formula & system & method & remark & E$_{TS}$(covered) − E$_{TS}$(clean), both relative to the gas phase [eV] \\
\hline
reaction Ru(tmm)(CO)3* → Ru(tmm)(CO)2* + CO* on Ru(10-15) precovered with 8.9 CO per nm² & 1.69 nm² cell, tmm: trimethylenemethane & RPBE//rev-vdW-DF2 & the clean surface's value is doubtful & 3.74 \\
the reaction Ir(C2H4)2(acac)* → Ir(C2H4)2* + acac* on Ir(111) precovered with 23.0 B per nm² & 1.61 nm² cell, acac: acetylacetonate & r2SCAN+rVV10//rev-vdW-DF2 & the same calculation in rev-vdW-DF2 missed its lab check on clean surfaces' barriers; the layer has a lower arrangement that the search missed; the barrier may be too high, as the path starts above the reactants' lowest state; the search may have missed a lower arrangement of the layer; the saddle is mainly another motion than the bond's breaking; the clean surface's value is doubtful & 0.27 \\
reaction MoO2(acac)2* → MoO2(CH3C(O)CHC(CH2)O)(acac)* + H* on Mo(321) precovered with 5.4 Al per nm² & 1.67 nm² cell, acac: acetylacetonate & rev-vdW-DF2 & this method missed its lab check on clean surfaces' barriers; the clean surface was searched harder than the layer & 0.65 \\
reaction Rh(EtCp)(cod)* → Rh(cod)* + (EtCp)* on Rh(111) precovered with 5.7 CO per nm² & 1.57 nm² cell, cod: 1,5-cyclooctadiene & rev-vdW-DF2 & this method missed its lab check on clean surfaces' barriers; the clean surface's value is doubtful; the saddle is mainly another motion than the bond's breaking & -1.37 \\